Computed values

Within SOGGA, CsGaSe2 [C2/c] (remark: doubtful) is found to have an electron effective mass of 0.60 m_e.

Within DFT-PBEsol, MgCd2SSe2 [Cm] is found to have a formation energy of -0.82 eV/atom.

Within DFT-PBEsol, FeSnNi6 [P4/mmm] is found to have a magnetic moment of 0.61 μB/atom.

Within hybrid DFT (HSE06), Na3Ag3Zn2NiO6 [P31m] is found to have a calculated band gap of 0.00 eV.

Mo2Co5Ir [Amm2] was studied in hybrid DFT (HSE06), where its magnetic moment equals 0.82 μB/atom.

Within hybrid DFT (HSE06), Ta6ON5 [I4/mmm] (remark: doubtful: it includes the strain energy of another functional's geometry) is found to have a formation energy of -1.02 eV/atom.

Within DFT-PBEsol, CaAuAs [P-6m2] (uniaxial strain ∥ [1-100]: -1.2%) is found to have a density of states within about 0.2 eV of the Fermi level of 0.294 states/eV per atom, a mean Fermi velocity of 4.596 10⁵ m/s, an energy relative to the unstrained cell of 0.943 meV/atom and a uniaxial stress, positive in tension of -1.221 GPa.

Within hybrid DFT (HSE06), AgAu2Pb [Cmc21] (cell parameters taken from AgAu2Sn) (remark: doubtful) is found to have a density of states within about 0.2 eV of the Fermi level of 0.269 states/eV per atom.